[ωB97M-V//ωB97X-D3(BJ)] gaseous Ta(NH2), name: amidotantalum: ground-state spin multiplicity = 3
[ωB97M-V//ωB97X-D3(BJ)] gaseous AlMe(OH2), name: aqua(methyl)aluminium: ground-state spin multiplicity = 1
[ωB97M-V//ωB97X-D3(BJ)] gaseous VO(NH2)2⁺, cation of: diamidooxovanadium: ground-state spin multiplicity = 1
[ωB97M-V//PBE0-D3(BJ)] gaseous PbF3: ground-state spin multiplicity = 2
[ωB97M-V//ωB97X-D3(BJ)] gaseous RhHCl2, name: dichlorohydridorhodium (remark: a ground state's spin is unsure): ground-state spin multiplicity = 3
[ωB97M-V//ωB97X-D3(BJ)] gaseous Os(OH), name: hydroxoosmium: ground-state spin multiplicity = 4
[ωB97M-V//ωB97X-D3(BJ)] gaseous Mo(NtBu)(NMe2), name: (tert-butylimido)(dimethylamido)molybdenum: ground-state spin multiplicity = 4
[ωB97M-V//ωB97X-D3(BJ)] gaseous CH⁻, anion of: methylidyne: ground-state spin multiplicity = 3
[ωB97M-V//ωB97X-D3(BJ)] gaseous MnBr2⁻, anion of: manganese dibromide: ground-state spin multiplicity = 5
[ωB97M-V//ωB97X-D3(BJ)] gaseous Ta(O)H2⁻, anion of: dihydridooxotantalum (remark: a ground state's spin is unsure; spin-contaminated): ground-state spin multiplicity = 1
[ωB97M-V//ωB97X-D3(BJ)] gaseous RhOCl(CO)2: ground-state spin multiplicity = 3
[ωB97M-V//PBE0-D3(BJ)] gaseous Ge(dmp)2, dmp: 3-dimethylaminopropyl: ground-state spin multiplicity = 1
[ωB97M-V//ωB97X-D3(BJ)] gaseous Ru(allyl)(CO)2⁺, cation of: (allyl)dicarbonylruthenium: ground-state spin multiplicity = 1
[ωB97M-V//ωB97X-D3(BJ)] gaseous VO(OH)2⁺, cation of: dihydroxooxovanadium: ground-state spin multiplicity = 1
[ωB97M-V//ωB97X-D3(BJ)] gaseous Zn(SiH3)⁻, anion of: (silyl)zinc: ground-state spin multiplicity = 1
[ωB97M-V//ωB97X-D3(BJ)] gaseous CuFCl⁺, cation of: chlorofluorocopper (remark: a ground state's spin is unsure): ground-state spin multiplicity = 3